formula  case  method  remark  result
amorphous Ga2O3  Ga atom (bonded to 6 O at 1.89 to 2.25 Å), defect-free, quenched sample 7  LAK on r2SCAN geometries  such values missed their lab check; a learned potential made the glass  ⁷¹Ga C_Q -17.5 MHz
amorphous gallium-zinc oxide (5:1 Ga:Zn)  Ga atom (bonded to 4 O at 1.81 to 1.90 Å) (the lower in coupling of 2 such), pristine structure from quench run 7  r2SCAN with semicore states  such values missed their lab check; a learned potential made the glass  ⁷¹Ga C_Q -18.6 MHz
amorphous gallium-zinc oxide (2:1 Ga:Zn)  Ga atom (neighbours O at 1.90, 1.98, 2.00 and 2.04 Å; H at 1.57 Å; nearest metal Ga at 2.89 Å; 1.57 Å from the defect) at interstitial H (charge -1; as H on metal; nearest metals Ga at 1.6 Å, Ga at 2.5 Å, Ga at 2.9 Å, Ga at 3.0 Å and Ga at 3.2 Å)  HSE06 on r2SCAN geometries  such values missed their lab check; a learned potential made the glass; usually not the lowest form at this charge  ⁷¹Ga C_Q -34.6 MHz; EFG asymmetry parameter η 0.81